Sc2TiInC (P4/mmm) by r2SCAN → mean Bader basin volume (Sc) 11.3 Å³, mean Bader basin volume (Ti) 12.7 Å³, mean Bader basin volume (In) 35.3 Å³, mean Bader basin volume (C) 16.6 Å³